Computed values

Q: What does LAK + Landauer transport give for the Ta-decorated Σ7(321)/[-111] STGB in fcc-Ir (substitutional solute on the Ir site, 3.62 atoms nm⁻²) (remark: the same calculation in r2SCAN missed its lab check on pure metals' clean boundaries; may not be converged)?
A: The increase in resistance-area product over the clean boundary is 0.107 fΩ m², the area-normalized resistance is 0.923 fΩ m², the ⟨R⟩, average electron reflection probability is 64.6 % and the areal Landauer conductance is 0.6994 ×10¹⁵ S/m².

Q: What does r2SCAN + Landauer transport give for H solutes at the coherent Σ3 (112) twin, tilt axis [1-10], in bcc W (at interstitial sites, 8.13 atoms nm⁻² of solute) (remark: this method missed its lab check on pure metals' clean boundaries; may not be converged)?
A: The increase in resistance-area product over the clean boundary is 0.058 fΩ m², the area-normalized resistance is 1.05 fΩ m², the ⟨R⟩, average electron reflection probability is 46.9 % and the areal Landauer conductance is 0.4450 ×10¹⁵ S/m².